## VPd$_{2}$NiGe$_{2}$ (P-4m2, #115), neutral vanadium vacancy, 24-atom supercell
DFT-PBEsol results
density of states within about 0.4 eV of the Fermi level: 0.769 states/eV per atom
spin polarisation near the Fermi level: 1.69 %
net spin moment of the cell: 5.497 μB
largest spin moment on one atom: 1.672 μB

## Ra2VNbO6 (I4/mmm), La substituting for Ra, 1 in 6
SOGGA results
remark: not the ground state
density of states within about 0.4 eV of the Fermi level: 0.373 states/eV per atom
spin polarisation near the Fermi level: 37.44 %
net spin moment of the cell: 4.185 μB
largest spin moment on one atom: 1.531 μB

## LaZn$_{4}$ (Cmcm, #63), neutral zinc vacancy (site 1 of 3), 30-atom simulation cell, Zn-rich chemical potentials
optB88-vdW results
remark: doubtful: it includes the strain energy of another functional's geometry
formation energy: 1.3 eV

## TiV2Mn (Immm), (010) surface, 12.4 Å film
DFT-HSE06 results
calculated band gap: 0.0 eV

## MgYPdAg (F-43m, #216)
MACE-MPA-0 (machine-learned potential) results
bulk modulus: 68 GPa

## In3GaP4 (P-4m2), Ge substituting for Ga, 1 in 4
r2SCAN+SOC results
remark: doubtful
substitution energy: 1.5 eV

## (001) Ru$_{2}$Ni surface (Cmcm, #63), 8.4 Å slab
DFT-HSE06 results
calculated band gap: 0.0 eV

## TaGe (P213), (001) surface, 10.2 Å film
DFT-r2SCAN results
mean distance to the nearest neighbour: 2.623 Å
distance between the film's outermost nuclei: 8.847 Å
shortest distance between two atoms: 2.594 Å

## LiF (I4/mmm), neutral Li vacancy, under -1.6% of biaxial strain in the (001) plane, 32-atom cell
DFT-PBEsol results
net spin moment of the cell: 0.999 μB
largest spin moment on one atom: 0.087 μB

## (11-20) AgCu$_{3}$Al$_{3}$ surface (R3m, #160), 4.1 Å slab
DFT-r2SCAN results
remark: doubtful: the cells may differ in a second way, such as a distortion that only some of them made, so their differences needn't come from the stated change
mean distance to the nearest neighbour: 2.488 Å
distance between the film's outermost nuclei: 2.943 Å
shortest distance between two atoms: 2.289 Å

## Au2Ag3In2 (C2/m)
OFR2 results
remark: doubtful: it includes the strain energy of another functional's geometry
formation energy: -0.1 eV per atom

## Nb$_{5}$Mo$_{3}$ (P4/mmm, #123), neutral molybdenum vacancy (site 2 of 2), 32-atom supercell
DFT-HSE06 results
density of states within about 0.4 eV of the Fermi level: 0.728 states/eV per atom

## Hf$_{5}$ZrMnZn$_{5}$ (Imm2, #44)
SevenNet-0 (machine-learned potential) results
volume: 18 Å³ per atom

## Ru$_{2}$Al$_{3}$ (I4/mmm, #139), arsenic substituting for aluminum (next to 9 Al and 5 Ru), 1 in every 27 substituted
r2SCAN-L results
remark: doubtful: it includes the strain energy of another functional's geometry
substitution energy: 0.8 eV

## (010) Si$_{2}$GeSn surface (Fmm2, #42), film thickness: 4.8 Å, termination: H
DFT-r2SCAN results
electron affinity: 3.8 eV

## Ag$_{2}$SiS$_{3}$ (Cc, #9), cadmium substituting for silver (site 1 of 2), 1 in every 12 substituted
HSE12 results
calculated widest gap near the Fermi level: 1.442 eV
calculated gap between filled and empty levels: 0.898 eV
net spin moment of the cell: 0.999 μB
largest spin moment on one atom: 0.200 μB

## Na3Ba3AsSb2, (10-10) film, about 7 Å thick (on the ordered crystal's own axes)
DFT-r2SCAN results
electron affinity: 2.3 eV

## InAl$_{2}$As$_{2}$Sb (I-4m2, #119), silicon substituting for arsenic, 1 in every 10 substituted
DFT (LDA) results
calculated widest gap near the Fermi level: 0.559 eV
calculated gap between filled and empty levels: 0.000 eV

## M-yttrium tantalate, copper substituting for tantalum, 12.5% Cu-doped
PBEsol+DMFT results
largest lasting moment of a d shell in the paramagnet: 0.000 μB
largest instantaneous moment of a d shell: 0.865 μB

## Y$_{6}$CoI$_{10}$ (P-1, #2), neutral yttrium-on-iodine antisite defect (site 3 of 5), 34-atom supercell
Hartree-Fock results
net spin moment of the cell: 0.000 μB
largest spin moment on one atom: 2.715 μB

## CsKOs$_{2}$F$_{12}$ (R-3m, #166)
SevenNet-0 (machine-learned potential) results
bulk modulus: 17 GPa

## V4Cr2Mn3 (P-3m1), (0001) surface, 14.9 Å film
PET-OMat-S (machine-learned potential) results
surface energy: 3.3 J/m²

## In3Al2AsSb4 (C2), (100) surface, 14.9 Å film
DFT-r2SCAN results
electron affinity: 4.0 eV

## Sc6As2P3S (P-1)
DFT-HSE06 results
density of states within about 0.4 eV of the Fermi level: 0.160 states/eV per atom

## MnFe$_{3}$Ni$_{4}$ (P2/m, #10), neutral iron vacancy (next to 3 Fe, 1 Mn and 8 Ni), 32 atoms per supercell, pure elements as reference
BEEF-vdW results
remark: doubtful: it includes the strain energy of another functional's geometry
formation energy: 1.4 eV

## PtZnIn, (110)-oriented slab, approximately 11 Å thick, with Sn on the outermost In sites
DFT (LDA) results
calculated band gap: 0.0 eV

## RuY₂F₂(1 0 0) (I4/mmm, tetragonal), slab thickness = 12.2 Å
DFT-r2SCAN results
mean distance to the nearest neighbour: 2.410 Å
distance between the film's outermost nuclei: 11.99 Å
shortest distance between two atoms: 2.179 Å

## LaPtCu$_{4}$ (F-43m, #216)
DFT-r2SCAN results
density of states within about 0.4 eV of the Fermi level: 0.445 states/eV per atom

## BaSr$_{5}$TiO$_{8}$ (P1, #1), dopants on nearby sites
CAM-B3LYP results
calculated widest gap near the Fermi level: 7.202 eV
calculated gap between filled and empty levels: 7.202 eV

## Zn2GaNO2 (Cmc21)
SevenNet-0 (machine-learned potential) results
remark: without LO-TO splitting
highest zone-center phonon frequency: 655 cm⁻¹

## MgLi2SiSeS3 (Cm)
DFT-PBEsol results
formation energy: -1.1 eV per atom

## ScGaAl (P-6m2, #187), tantalum substituting for scandium, 1 in every 12 substituted
PET-OMat-S (machine-learned potential) results
substitution energy: 1.6 eV